Calculated properties

Compound & Method & Remark & log10 k_fwd (s⁻¹) at 200 °C & log10 k_fwd (s⁻¹) at 300 °C & log10 k_fwd (s⁻¹) at 400 °C & log10 of the reverse rate coefficient in s⁻¹ per surface site at 300 °C, for unit coverages of the reacting species \\
\hline
CH3N(C)CH2* → CH3N(C)CH* + H* on Ru(0001) & harmonic transition-state theory on rev-vdW-DF2 & this method missed its lab check on barriers & 8.1 & 9.1 & 9.8 & 7.4 \\